* ScAlSi (space group Cmcm): r2SCAN Sc 3d electron count per atom (filled states) 2.0, band center ε_3d − E_F of occupied Sc states -2.07 eV, Al 3p electron count per atom (filled states) 2.2, band center ε_3p − E_F of occupied Al states -4.47 eV, Si 3p electron count per atom (filled states) 3.1, band center ε_3p − E_F of occupied Si states -3.27 eV